First-principles data

1. a parallel bilayer of PtSe2 on SnS2 in AbC AbC stacking, sites lettered from the bottom, anions in capitals, strained to a common lattice: LDA (remark: not checked against measurements) interlayer distance between facing atomic planes 2.553 Å, Δφ (electrostatic potential in vacuum, above minus below) -16.5 mV, ω_shear (rigid layers) 27.3 cm^-1, wavenumber of the rigid-layer breathing mode 29.3 cm^-1